DFT results

When substitutional Mg on the In site in trigonal CaInGaF₆ [P312, No. 149] (with 25% magnesium) is calculated with BLYP, the total magnetic moment per cell is 1 Bohr magnetons and the maximum spin magnetic moment on a single atom is 0.440 Bohr magnetons.
When neutral antisite As on the Ga sublattice (site 2 of 5) in trigonal InGa₅As₄Sb₂ [P3m1, No. 156] (36-atom supercell) is calculated with MS0 (remark: doubtful), the total magnetic moment per cell is 0.295 Bohr magnetons and the maximum spin magnetic moment on a single atom is 0.054 Bohr magnetons.
We ran HISS on a neutral O self-interstitial in trigonal SrMnAsO₆ [P312, No. 149] (27-atom supercell) and found that its total magnetic moment per cell is 6 Bohr magnetons and its maximum spin magnetic moment on a single atom is 2.728 Bohr magnetons.
When a neutral Cs-site vacancy in cubic Cs₂LuAgBr₆ [Fm-3m, No. 225] (30-atom supercell) is calculated with DFT (r2SCAN), the total magnetic moment per cell is 1 Bohr magnetons and the maximum spin magnetic moment on a single atom is 0.105 Bohr magnetons.
When substitutional Bi on the Si site in sillimanite (Al₂SiO₅) (1 in every 4 substituted) is calculated with DFT (PBEsol), the total magnetic moment per cell is 1 Bohr magnetons and the maximum spin magnetic moment on a single atom is 0.331 Bohr magnetons.
When substitutional Ni on the Ga site (site 2 of 6) in trigonal Ga₃AlP₃Sb [P3m1, No. 156] (1 in every 18 substituted) is calculated with r2SCAN+rVV10 (remark: doubtful), the total magnetic moment per cell is 1 Bohr magnetons.
When a neutral Nb-site vacancy in rhombohedral LiSc₂NbO₆ [R3, No. 146] (40-atom supercell) is calculated with r2SCAN+rVV10, the total magnetic moment per cell is 5 Bohr magnetons and the maximum spin magnetic moment on a single atom is 0.779 Bohr magnetons.
We ran DFT (PBEsol) on substitutional Se on the N site (next to 3 Be and 1 P) in orthorhombic Be₂PN₃ [Cmc2₁, No. 36] (1 in every 18 substituted) (remark: doubtful: two programs disagree under PBEsol) and found that its total magnetic moment per cell is 0.926 Bohr magnetons.
We ran DFT (PBEsol) on Ge substituting for W in scheelite-type BaWO4 [I41/a] (12.5% Ge) and found that its total magnetic moment per cell is 2 Bohr magnetons and its maximum spin magnetic moment on a single atom is 0.382 Bohr magnetons.
When P substituting for Se (site 4 of 4) in SnSSe [P3m1] (8.33% P) is calculated with PBEsol+D3 (remark: doubtful: the moment doesn't fit the electron count, so bands are partly filled on this k-mesh), the total magnetic moment per cell is 0.573 Bohr magnetons and the maximum spin magnetic moment on a single atom is 0.063 Bohr magnetons.
We ran DFT (LDA) on a neutral O-site vacancy (6-fold site) in monoclinic Na₂TlFeO₄ [P2/m, No. 10] (32-atom supercell) and found that its total magnetic moment per cell is 0.000 Bohr magnetons and its maximum spin magnetic moment on a single atom is 3.765 Bohr magnetons.
When a neutral I-site vacancy in tetragonal Cs₂ZrBr₅I [I4mm, No. 107] (36-atom supercell) is calculated with TASK, the total magnetic moment per cell is 0.993 Bohr magnetons and the maximum spin magnetic moment on a single atom is 0.597 Bohr magnetons.
We ran HSE06+D3(BJ) on substitutional Ti on the In site (site 2 of 2) in epsilon-indium monoselenide (1 in every 16 substituted) and found that its total magnetic moment per cell is 1 Bohr magnetons and its maximum spin magnetic moment on a single atom is 0.909 Bohr magnetons.
We ran vdW-DF-cx on Au substituting for Zn (site 2 of 2) in ScZn2BiO6 [R3] (1 in 8) and found that its total magnetic moment per cell is 1 Bohr magnetons and its maximum spin magnetic moment on a single atom is 0.453 Bohr magnetons.
We ran DFT (PBEsol) on neutral antisite As on the B sublattice (site 2 of 4) in trigonal Ga₂B₄As₃Sb₃ [P3m1, No. 156] (36-atom supercell) (remark: doubtful) and found that its total magnetic moment per cell is 0.155 Bohr magnetons and its maximum spin magnetic moment on a single atom is 0.008 Bohr magnetons.
We ran r2SCAN+rVV10 on substitutional F on the O site in a sheet of NiO₂ (nickel dioxide) (1 in every 24 substituted) and found that its total magnetic moment per cell is 1 Bohr magnetons.
We ran DFT (r2SCAN) on a neutral interstitial H atom in cubic TmFe₄Cu₃O₁₂ [Im-3, No. 204] (40-atom supercell) (remark: doubtful) and found that its total magnetic moment per cell is 29.31 Bohr magnetons.
When Au substituting for Pb (site 2 of 2) in Pb2ZrTiO6 [R3m] (1 in 8) is calculated with optB86b-vdW, the total magnetic moment per cell is 0.996 Bohr magnetons and the maximum spin magnetic moment on a single atom is 0.402 Bohr magnetons.
We ran DFT (PBEsol) on a neutral Ti-on-Al antisite in TiMn2Al [Fm-3m] (32-atom cell) (remark: doubtful) and found that its total magnetic moment per cell is 22.51 Bohr magnetons.
When a neutral Mg-on-La antisite in MgLaNO [Pca21] (32-atom cell) is calculated with r2SCAN+D4 (remark: doubtful: the moment doesn't fit the electron count, so bands are partly filled on this k-mesh), the total magnetic moment per cell is 0.778 Bohr magnetons and the maximum spin magnetic moment on a single atom is 0.194 Bohr magnetons.
We ran SOGGA on a neutral Zn-site vacancy (site 2 of 2) in monoclinic HZn₂BO₄ [P2₁, No. 4] (32-atom supercell) and found that its total magnetic moment per cell is 2 Bohr magnetons and its maximum spin magnetic moment on a single atom is 0.315 Bohr magnetons.
We ran DFT (PBEsol) on substitutional As on the O site (3-fold site) in orthorhombic perovskite lanthanum indate (1 in every 24 substituted) and found that its total magnetic moment per cell is 1 Bohr magnetons and its maximum spin magnetic moment on a single atom is 0.385 Bohr magnetons.
We ran DFT (PBEsol) on a neutral Nb-site vacancy in orthorhombic Cu₃NbS₂Te₂ [Cmm2, No. 35] (32-atom supercell) (remark: doubtful: the moment doesn't fit the electron count, so bands are partly filled on this k-mesh) and found that its total magnetic moment per cell is 1.109 Bohr magnetons and its maximum spin magnetic moment on a single atom is 0.127 Bohr magnetons.
We ran r2SCAN+D3(BJ) on substitutional Si on the Al site (next to 1 As and 3 P) in trigonal In₂Al₂P₃As [P3m1, No. 156] (1 in every 8 substituted) (remark: doubtful: the moment doesn't fit the electron count, so bands are partly filled on this k-mesh) and found that its total magnetic moment per cell is 0.556 Bohr magnetons and its maximum spin magnetic moment on a single atom is 0.115 Bohr magnetons.